Computed values

Task: estimate the MS2 result for Mg₂Ge₂SbAs₂P (No. 5).
Answer: ΔE_mix vs. I212121 MgGeSbAs and I212121 MgGeAsP 0.211 meV/atom